At the HSE12s level, neutral Cu<sub>i</sub> in CaMgF<sub>4</sub> (C2/c, #15) (24-atom cell) (remark: doubtful) shows a computed widest gap in the density of states around E<sub>F</sub> of 3.198 eV.
At the r2SCAN+rVV10 level, Sn2GeSi3N8 (Cm) shows a computed widest gap in the density of states around E<sub>F</sub> of 2.324 eV and a computed electronic gap between occupied and empty levels of 2.324 eV.
At the HSE level, Te<sub>P</sub> (site 2 of 2) in ordered MgSiP<sub>1.5</sub>As<sub>0.5</sub> (C2, #5) (1 in 12) shows a computed widest gap in the density of states around E<sub>F</sub> of 1.727 eV and a computed electronic gap between occupied and empty levels of 0.000 eV.
According to HSE, NbGa<sub>11</sub>Se<sub>18</sub> (P1, #1) has a computed widest gap in the density of states around E<sub>F</sub> of 1.479 eV, a computed electronic gap between occupied and empty levels of 1.479 eV and a largest atomic spin magnetic moment of 1.279 μB.
In experiments on Cu3N (Pm-3m), the optical gap is 1.92 eV (anti-ReO3, UV-vis absorption). According to HSEsol, anti-ReO3 Cu<sub>3</sub>N has a computed widest gap in the density of states around E<sub>F</sub> of 0.856 eV and a computed electronic gap between occupied and empty levels of 0.856 eV.
At the HSE level, Ge<sub>2</sub>Si (P-3m1, #164) shows a computed widest gap in the density of states around E<sub>F</sub> of 1.036 eV and a computed electronic gap between occupied and empty levels of 1.036 eV.
According to DD-PBE0, Sb substituting for Te (next to 1 Cd and 3 Zn) in MgCd2ZnTe4 (R3m) (1 in 16) (remark: doubtful: the k-mesh, or the interpolation on it, may be too coarse) has a computed widest gap in the density of states around E<sub>F</sub> of 1.339 eV.
According to HSE, ordered Hg<sub>0.375</sub>Zn<sub>0.625</sub>S<sub>0.5</sub>Se<sub>0.5</sub> (Pm, #6) has a computed widest gap in the density of states around E<sub>F</sub> of 1.445 eV and a computed electronic gap between occupied and empty levels of 1.445 eV.